DFT results

PBEsol gives the MoCo8 (001) surface [I4/mmm] (3.5 Å thick film) an electron work function of 4.74 eV.
r2SCAN+SOC gives the Sc5AsTe5 (100) surface [C2/m] (12.0 Å thick film) an electron work function of 3.92 eV.
HSE12s gives the TiNi2Cu (100) surface [Pmmn] (6.3 Å thick film) an electron work function of 4.35 eV.
PBEsol predicts that the (101) surface of FePt5 [P4/mmm] (8.0 Å film) has an electron work function of 5.36 eV.
r²SCAN predicts that scandium incorporated on the zirconium sublattice (Sc(Zr)) (site 1 of 2) in a sheet of Zr4SnSe10 (dopant: Sc, 25%) has an electron work function of 6.41 eV.
r²SCAN predicts that a (101)-oriented film of ScZrSe (thickness ≈ 10 Å, indices referred to the ordered cell, Ge substituted for the outermost Sc) has an electron work function of 4.51 eV.
r²SCAN predicts that the V4Pd (010) surface [Fmmm] (6.4 Å thick film) has an electron work function of 4.93 eV.
PBEsol gives the IrCu3Al6 (11-20) surface [P3m1] (8.3 Å thick film) an electron work function of 4.68 eV.
r2SCAN+rVV10 predicts that the γ-ZrH (101) surface (10.8 Å thick film) has an electron work function of 4.00 eV.
r²SCAN gives the Y5HfP6 (010) surface [C2/m] (17.6 Å thick film) an electron work function of 3.16 eV.
r²SCAN gives the TiAl5 (100) surface [Cmmm] (7.9 Å thick film) an electron work function of 4.40 eV.
PBEsol gives the NbZnGa (100) surface [P4/nmm] (9.2 Å thick film) an electron work function of 4.45 eV.
r2SCAN+D3(BJ)-ATM predicts that the V2Pd3 (110) surface [I4/mmm] (5.7 Å thick film) has an electron work function of 4.57 eV.
HSE06 gives the (100) surface of Co2PtSi2 [P4/mbm] (13.2 Å film) (remark: doubtful: a missing or small moment may come from starting with too little spin, or none) an electron work function of 4.66 eV.
r2SCAN+rVV10 gives the LiZrPtGa (110) surface [F-43m] (11.1 Å thick film) an electron work function of 3.30 eV.
PBEsol gives the Au6CuAl2 (001) surface [Fmmm] (12.4 Å thick film) an electron work function of 4.88 eV.
r²SCAN gives an isolated sheet of PdTaF6 an electron work function of 6.14 eV.
PBEsol predicts that a (10-10) film of Ta2W9Mo (about 8 Å thick ({211} on the underlying cubic axes), with Co for the outermost W) has an electron work function of 4.37 eV.
PBEsol predicts that the TaNbVW (110) surface [F-43m] (6.7 Å thick film) has an electron work function of 4.81 eV.
LDA predicts that the (101) surface of BaCa [P4/nmm] (8.3 Å film) has an electron work function of 1.18 eV.
HSE06 predicts that the ScHfNi (001) surface [Pnma] (7.6 Å thick film) has an electron work function of 2.87 eV.
PBEsol predicts that a (110)-oriented film of AuBi (ca. 10 Å thick) has an electron work function of 4.54 eV.
vdW-DF predicts that the SrPdSi (001) surface [P213] (13.0 Å thick film) has an electron work function of 2.85 eV.
HISS predicts that the RuAl6Si2 (10-10) surface [P-62m] (17.5 Å thick film) has an electron work function of 3.87 eV.
vdW-DF3-opt2 gives the Ba2Au2Sn (100) surface [Immm] (9.5 Å thick film) an electron work function of 3.01 eV.
HSE06 gives the MoPd4 (10-11) surface [R-3m] (4.7 Å thick film) an electron work function of 4.77 eV.
PBEsol predicts that the NbCoCuIn (110) surface [F-43m] (8.7 Å thick film) has an electron work function of 4.48 eV.
HISS+SOC gives the TaRh2Zn (100) surface [I4/mmm] (6.1 Å thick film) an electron work function of 4.52 eV.
PBEsol gives the RhCu4Al5 (110) surface [P4/m] (9.3 Å thick film) an electron work function of 4.33 eV.
HSE06 gives the TaW (311) surface [Fd-3m] (7.7 Å thick film) an electron work function of 4.04 eV.
MVS predicts that the (10-10) surface of Ba2MgSn6 [P-3m1] (18.0 Å film) has an electron work function of 2.85 eV.
r²SCAN predicts that the Ag8Cu (0001) surface [P-31m] (6.9 Å thick film) (remark: doubtful) has an electron work function of 4.45 eV.